Simulation summary

cubic Pd7Sn [Fm-3m], Pb replacing Sn (Pb_{Sn}), 1 in 4 | revTPSS (remark: doubtful: it includes the strain energy of another functional's geometry) | energy of substitution: 1.17 eV
hexagonal LaGaAl [P63/mmc], Pb replacing Ga (Pb_{Ga}), 1 in 8 | r2SCAN+SOC | energy of substitution: 0.29 eV
9R Cu, (10-11)-oriented surface, 10.8 Å film | HSE06 (remark: doubtful: it includes the strain energy of another functional's geometry) | surface energy per unit area: 1.38 J m⁻² [measured: Cu (Fm-3m): mean surface energy = 1.725 J/m² (crystal-vapour)]
Pt3Ag2 [P1], Mg substituting for Ag (site 3 of 4), 1 in 12 | MACE-MPA-0 (machine-learned potential) | energy of substitution: -2.06 eV
monoclinic Mg2AgInS4 [Cm], (010)-oriented surface, 4.1 Å film | r2SCAN+D4 | electron affinity χ: 3.69 eV
orthorhombic Y7Pd2Se2 [Imm2], (010)-oriented surface, 22.7 Å film | optB88-vdW | DOS within ~0.2 eV of EF: 1.046 states/eV per atom
cubic Fe3Sn [Fm-3m] | MACE-MPA-0 (machine-learned potential) | Hill-averaged shear modulus GH: 50.46 GPa | VRH-averaged elastic modulus E: 137.1 GPa | elastic constant C11: 191.0 GPa | elastic constant C12: 146.0 GPa | elastic constant C44: 85.91 GPa | polycrystalline Poisson's ratio ν (Hill average): 0.358
trigonal Zr3InCN [P-3m1], neutral N vacancy (V_{N}), 36-atom cell, from the pure elements | r2SCAN+D3(BJ)-ATM | ΔEf: 3.79 eV
Pd2AgGa, film with its surfaces parallel to the (110) planes, about 8 Å thick, with Li for the outermost Ag | r2SCAN (remark: doubtful) | E_vac − EF: 4.26 eV
tetragonal NiAu4Ag [P4/mmm] | MACE-MPA-0 (machine-learned potential) | K0: 125 GPa
rhombohedral MgGa2Te4 [R-3m], two-dimensional crystal, 1 layer | HISS | ionisation energy: 5.14 eV
tetragonal NbMo3Al4 [I4mm] | HSE06 | K0: 172 GPa
monoclinic HfGe3O8 [P2/m], neutral Hf vacancy (V_{Hf}), 48-atom cell, from the pure elements | MACE-MPA-0 (machine-learned potential) | ΔEf: 14.60 eV
Os2Sb2TeS [P-1] | MS-PBEl | electron effective mass: 0.50 m_e
orthorhombic WMo3Se6Te2 [Imm2], neutral Se vacancy (V_{Se}) (site 2 of 3), 24-atom cell | MS0 | calculated largest energy gap near the Fermi level: 0.216 eV | calculated ε(lowest unoccupied) − ε(highest occupied): 0.216 eV
orthorhombic SrAg5Se4 [Immm] | r2SCAN | ΔHf: -0.51 eV atom⁻¹